Calculated properties

r2SCAN-L predicts that a neutral Ag vacancy in LaAgGa6 (P4/mmm) (32-atom cell) has an electronic density of states near the Fermi level (within about 0.4 eV) of 0.298 states/eV per atom.

r2SCAN meta-GGA predicts that a (001) slab of WPt8 (I4/mmm) (5.8 Å film) has an electronic density of states near the Fermi level (within about 0.2 eV) of 1.027 states/eV per atom.

DFT-LDA predicts that the point defect In_Al in Ni2Cu3Al3 (P-62m) (1 in 9) has an electronic density of states near the Fermi level (within about 0.4 eV) of 0.293 states/eV per atom.

DFT (PBEsol) gives the point defect Ga_Co in MnRhCoGe (F-43m) (12.5% Ga) an electronic density of states near the Fermi level (within about 0.4 eV) of 0.440 states/eV per atom, a spin polarisation near the Fermi level of 17.47 %, a M_tot per cell of 39.58 μ_B and a maximum local spin moment of 3.362 μ_B.

HSE06 hybrid DFT gives the neutral point defect V_Ca (next to 3 Al and 4 Si) in Ca4Al3Si (Pmm2) (32-atom cell, from the pure elements) (remark: doubtful: it includes the strain energy of another functional's geometry) a formation energy E_f of 2.65 eV.

optB88-vdW gives a slab cut parallel to the (100) plane of TiMo2Al2 (about 10 Å thick (on the ordered crystal's own axes), with Ge for the outermost Al) an electronic density of states near the Fermi level (within about 0.2 eV) of 0.779 states/eV per atom.

DFT (PBEsol) predicts that La6SbBi5 (C2/m) has an electronic density of states near the Fermi level (within about 0.4 eV) of 0.220 states/eV per atom.

DFT (PBEsol) predicts that Pd substituting for Pt (next to 5 Al and 7 Pt) in Pt5Al3 (Pbam) (1 in 20) has an electronic density of states near the Fermi level (within about 0.4 eV) of 0.292 states/eV per atom.

PET-MAD-S 1.6 (machine-learned potential) gives the neutral point defect V_Ga (site 2 of 2) in AgZn7Ga4 (P-3m1) (48-atom cell, from the pure elements) (remark: doubtful: it relaxed to a cell whose proportions differ from the given one's by over 8%) a formation energy E_f of 0.17 eV.

HSE06 hybrid DFT gives Cu2Sn3 (R-3c) an electronic density of states near the Fermi level (within about 0.2 eV) of 0.347 states/eV per atom.

DFT (PBEsol) predicts that a neutral B-on-Si antisite in Ni6BSi2 (P31m) (27-atom cell, from the pure elements) has a formation energy E_f of 1.36 eV.

r2SCAN+rVV10 predicts that a (0001) slab of CrPt3 (P63/mmc) (11.2 Å film) has a vacuum work function of 5.30 eV.

r2SCAN+rVV10 predicts that Cr substituting for Ta in HfZrTaS6 (P3m1) (1 in 4) has a lattice constant a of 3.572 Å, a unit-cell edge length c of 17.58 Å, an average distance from the impurity site to the 6 nearest atoms of 2.470 Å and a relative change in volume per atom of 0.410 %.

DFT (PBEsol) predicts that a (010) slab of WRh2Co (Ama2) (9.2 Å film) has a vacuum work function of 4.95 eV.

PET-MAD-S 1.6 (machine-learned potential) predicts that Ba2RhPdGa (P4/nmm) has a stiffness matrix element C44 of 12.67 GPa, a polycrystalline Poisson's ratio ν (Hill average) of 0.271, a longitudinal wave velocity of the polycrystalline aggregate of 3.056 km/s, a speed of sound (shear waves, polycrystal) of 1.712 km/s and an elastic-constant Debye temperature TD of 183.6 K.

BEEF-vdW predicts that the neutral point defect B_i in WB4 (tungsten tetraboride) (P63/mmc) (40-atom cell) has an electronic density of states near the Fermi level (within about 0.4 eV) of 0.142 states/eV per atom.